Calculated properties

Zr3SnO8 [P-43m, No. 215] / GGA-PBEsol / arithmetic mean of the Voigt and Reuss shear moduli: 54.50 GPa / VRH-averaged elastic modulus E: 151.3 GPa / stiffness matrix element C11: 377.6 GPa / stiffness matrix element C12: 149.1 GPa / stiffness matrix element C44: 31.53 GPa / Poisson's ratio ν_H in the Hill approximation: 0.388
K2PtSe2 [C2/m, No. 12] / HSE / volume per atom: 27.4 Å3/atom
La3Pt2NiIn3 [P31m, No. 157], V_Pt⁰, 27-atom supercell, referenced to the pure elements / PET-OMat-S (machine-learned potential) / energy of formation: 2.18 eV
NbOI3 (niobium oxytriiodide) [C2, No. 5], Zr_Nb, 1-in-6 replacement / GGA-PBEsol (remark: doubtful: it includes the strain energy of another functional's geometry) / energy of substitution: -1.48 eV
NbWIrO9 [P3, No. 143] / r²SCAN / a: 5.376 angstrom / c: 6.632 angstrom
tetragonal diplatinum silicide, In_Pt, 1-in-16 replacement / SevenNet-0 (machine-learned potential) (remark: doubtful: it relaxed to a cell whose proportions differ from the given one's by over 8%) / energy of substitution: 1.42 eV
LiH2N, Ni_Li in a sheet, dopant: Ni, 25% / v2-sregTM / total spin magnetic moment of the cell: 1 Bohr magnetons / largest atomic spin magnetic moment: 0.942 Bohr magnetons
Ti2MoGa2(101) slab [P4/mbm, No. 127], film thickness 12.1 Å / SevenNet-0 (machine-learned potential) / surface energy σ: 1.86 J/m^2
Ni2SiO4 (nickel orthosilicate) [Fd-3m, No. 227], Pt_Ni, 1-in-8 replacement / HSE / energy of substitution: 4.99 eV
LiSnBr3(11-20) slab [R3c, No. 161], film thickness 3.6 Å / HISS / conduction band minimum below the vacuum level: 2.73 eV
BaO [P63/mmc], (10-10) surface, 11.7 Å film / r²SCAN+D3(BJ)-ATM / surface energy σ: 0.57 J/m^2
Sc5Co4Sn [P4/mmm], (110) surface, 4.3 Å film / r²SCAN / calculated band-gap energy: 0.00 eV
V8W [I4/mmm], (101) surface, 11.3 Å film / HSE / work function Φ: 3.80 eV
Ta3B2 [P4/mbm, No. 127], Te_B, 1-in-12 replacement / vdW-DF3-opt1 (remark: doubtful: it includes the strain energy of another functional's geometry) / energy of substitution: 4.89 eV
C14 Laves phase TiCr2(10-10) slab, film thickness 12.5 Å / HSE / work function Φ: 3.88 eV
TlSnCl3 [R3c], In substituting for Sn, 1 in 6 / HSE (remark: doubtful) / total spin magnetic moment of the cell: 0.500 Bohr magnetons / largest atomic spin magnetic moment: 0.222 Bohr magnetons